{"formula": "gas-phase reaction CoCp(CO) + Si(OH)(CH3)(OSiH3)2 → CoH(OSi(CH3)(OSiH3)2)Cp(CO)", "case": "second reactant: a molecular model of a silanol beside a methyl; surface modeled: a low-k organosilicate", "xc": "ωB97X-D3(BJ)", "Hirshfeld charge of the cobalt atom in the product [e]": 0.13}
{"formula": "interstitial H near the interface of SiO2 on Si0.75Ge0.25(001) strained to Si", "case": "5.6 Å into the amorphous SiO2 from interface 1, bonded to 1 O at charge +1, bonded to 1 Si at charge -1", "xc": "HSE06", "remark": "one site in one model; its depth differs with its charge", "total spin magnetic moment (q = -1) [μ_B]": 0.00, "minimum bond length at the H atom (H–Si bond), charge state -1 [Å]": 1.495, "IAO partial charge on H (charge state -1) [e]": -0.24}
{"formula": "Si2N2O", "sg": "Cmc21", "case": "vacancy of O next to interstitial H, charge -1, atom: Si with 1 H at 1.55 Å, 3 N at 1.79 to 2.02 Å and 1 Si at 2.45 Å, 1.2 Å from the defect", "xc": "r2SCAN", "net Bader charge on Si in the ground state [e]": 2.48, "Δq_Bader(Si) relative to the pristine bulk [e]": -0.65}
{"formula": "a 4-atom Ir cluster on monolayer MoS2", "case": "lowest form found, unreacted with the surface", "xc": "r2SCAN+rVV10", "remark": "this method missed its lab check", "Eb/n relative to isolated adatoms (positive = attractive) [eV]": 1.31, "E/atom above the bulk metal [eV]": 3.07, "binding energy per atom relative to free atoms (positive = bound) [eV]": 4.50}
{"formula": "cyclo[C(C(C)(CH))CHCHC(CH₂)CHCH]* + O* → cyclo[C(C(C)₂)CHCHC(CH₂)CHCH]* + OH* on Ru(0001)", "xc": "rev-vdW-DF2", "stretched C-H bond length in the TS geometry (bond breaking) [Å]": 1.49, "transition-state H–O distance for the bond being formed [Å]": 1.25, "abs(ν_imag) at the TS, rigid slab [cm-1]": 1645, "net QTAIM charge on the adsorbate in the transition state [e]": -1.98, "ΔE_ZPE‡ for the forward reaction [eV]": -0.15}
{"formula": "reduced-density amorphous InGaZnO₄ (ρ = 4.75 g cm⁻³)", "case": "14 non-hydroxyl O atoms (those within 4 Å of the defect) at an O vacancy holding two H (charge +2; as one H on metal and a hydroxyl; the missing O was bonded to 2 In, 1 Ga and 1 Zn; nearest metals Zn at 2.0 Å, Ga at 2.1 Å, In at 2.6 Å, In at 2.7 Å and Ga at 3.3 Å)", "xc": "r2SCAN", "remark": "not checked against measurements; a learned potential made the glass; without the cell's charged background, about 0.2 eV higher per unit of positive charge", "mean O 1s ΔBE (initial state, same atoms, defective minus defect-free) [eV]": 0.31}
{"formula": "silicon nitride wet-etch step in which H2O cleaves the Si-N bond of the model cluster Si(NH₂)₂F-NHSiH₃ in aqueous solution", "case": "associative pathway in pure water, 3 extra explicit H2O", "xc": "LC-ωPBE-D3(BJ)/SMD//B3LYP-D4", "remark": "this method missed its lab check; in ωB97M-V/SMD it lies below a neighboring minimum, so is no barrier from that side", "free energy of the H-transfer transition state TS4 relative to the isolated reactants at 25 °C [kJ mol⁻¹]": 17.6}
{"formula": "the reactant complex of the gas-phase protolysis WOCl4 + HCOOH → WO(HCOO)Cl3 + HCl", "case": "singlet", "xc": "ωB97X-D3(BJ)", "r(H–Cl) for the bond made in the reaction [Å]": 2.15, "H-Cl Mayer bond order (bond formed by the reaction)": 0.12}
{"formula": "a single Mo adatom on one layer of pseudomorphic Pd on Cu(111)", "xc": "PBEsol", "remark": "not checked against measurements; a lower site may have been missed; the adatom is metastable, as it's lower once it enters or rearranges the surface; it may sink or react before it hops; the adatom is partly embedded, or the surface buckles under it; functionals disagree on its spin; the added element's arrangement is assumed", "activation energy for adatom hopping along the easiest direction [eV]": 0.175, "barrier for replacement of a surface-layer atom by the adatom (exchange process) [eV]": 0.522}
{"formula": "CaCu₂Ge₂", "sg": "I4/mmm", "xc": "RPBE", "a-axis length [Å]": 4.2177, "c-axis lattice parameter [Å]": 10.3539, "experiment": "a = 4.139, c = 10.232 Å (ThCr2Si2 type)"}
{"formula": "the reaction N2H4* → NH2NH* + H* on Ir(111)", "xc": "rev-vdW-DF2", "stretched N-H bond length in the TS geometry (bond breaking) [Å]": 1.47, "abs(ν_imag) at the TS, rigid slab [cm-1]": 1051, "net QTAIM charge on the adsorbate in the transition state [e]": 0.06, "ΔE_ZPE‡ for the forward reaction [eV]": -0.20}
{"formula": "SiN* → N* + Si* on Al-terminated γ-TiAl(110)", "xc": "RPBE//rev-vdW-DF2", "remark": "not checked against measurements", "ΔE_rxn (species adsorbed separately) [eV]": -0.06}
{"formula": "amorphous indium gallium zinc oxide with an atomic ratio of In:Ga:Zn = 1:3:6", "case": "Zn atom (bonded to 4 O at 1.89 to 2.09 Å), quenched structure 3, no defects", "xc": "r2SCAN", "remark": "such values missed their lab check; a learned potential made the glass", "C_Q(⁶⁷Zn) [MHz]": 29.9, "quadrupole asymmetry parameter η": 0.28}
{"formula": "amorphous In-Ga-Zn oxide (In:Ga:Zn = 10:1:1)", "case": "O atom (bonded to 4 In; 1.57 Å from the defect) at interstitial H (charge -1; as a hydroxyl; nearest metals In at 2.6 Å, In at 2.7 Å, In at 2.7 Å, In at 2.8 Å and In at 2.9 Å)", "xc": "LAK on r2SCAN geometries", "remark": "such values missed their lab check; a learned potential made the glass; it may ionize in a larger cell; metals trap two of the electrons, and in HSE06 such forms are almost never as stable as charge +1", "¹⁷O quadrupole coupling C_Q (eQV_zz/h) [MHz]": -2.58}
{"formula": "the reaction Pt(CH2CHCH2)* → Pt* + CH2CHCH2* on Si-terminated PtSi(011) (axes b < a < c)", "xc": "optB88-vdW//rev-vdW-DF2", "remark": "this method puts whole depositions too far uphill", "ΔE_rxn (species adsorbed separately) [eV]": 0.36}
{"formula": "bare W(110)", "case": "C atom (bonded to H, 2 C and Hf; one of 5 alike) of intact adsorbed HfCp(NMe2)3, coverage 0.88 per nm²", "xc": "r2SCAN+rVV10", "bond length d(C-H) [Å]": 1.08, "shortest C–C bond length [Å]": 1.41, "longest C–C bond [Å]": 1.42, "bond length d(C-Hf) [Å]": 2.62, "vertical offset Δz from the highest non-H atom of the pre-adsorption surface [Å]": 5.2}